DFT results

tetragonal K1 Nb1 Se4 Tl2 in I-42m / PBEsol / mean electron mass 0.91 m_e